{"compound": "Rb2MoO2S2 (001)", "space_group": "C2/c, No. 15", "system": "12.7 Å thick film", "method": "HSE", "surface energy σ [J/m^2]": 0.12}
{"compound": "CoPtGeSi", "space_group": "Pmc21, No. 26", "system": "nickel at the cobalt position (Ni_Co), site fraction 1/8", "method": "rev-vdW-DF2", "average DOS within approximately ±0.4 eV of the Fermi level [states/eV per atom]": 0.284}
{"compound": "MgCr5S8", "space_group": "I-4m2, No. 119", "system": "neutral chromium vacancy (V_Cr) (6-fold site), vs. pure elements, 28 atoms/cell", "method": "HSE", "remark": "doubtful: it includes the strain energy of another functional's geometry", "E_f [eV]": 5.28}
{"compound": "Ta3B2", "space_group": "P4/mbm, No. 127", "method": "r2SCAN+rVV10", "average DOS within approximately ±0.4 eV of the Fermi level [states/eV per atom]": 0.257}
{"compound": "ScPd5Te", "space_group": "P4/mmm, No. 123", "system": "bromine at the tellurium position (Br_Te), site fraction 1/4", "method": "HSEsol", "average DOS within approximately ±0.4 eV of the Fermi level [states/eV per atom]": 0.278}
{"compound": "Pb6SSe4Te", "space_group": "P1, No. 1", "system": "neutral sulfur on the lead site (S_Pb) (next to 6 Se), vs. pure elements, 36 atoms/cell", "method": "HSE", "remark": "doubtful: it includes the strain energy of another functional's geometry", "E_f [eV]": 3.15}
{"compound": "TiNiCo6", "space_group": "Fm-3m, No. 225", "method": "EAM (force field)", "bulk modulus B0 [GPa]": 162}
{"compound": "Ti8NbWN10", "space_group": "Cmmm, No. 65", "method": "r²SCAN", "density [g/cm^3]": 6.826, "mean nearest-neighbour distance [Å]": 2.111, "unit-cell edge length a [Å]": 4.276, "cell length b [Å]": 21.32, "unit-cell parameter c [Å]": 4.269, "mean nearest-neighbour (NN) distance of niobium for a coordination number of 6 [Å]": 2.151}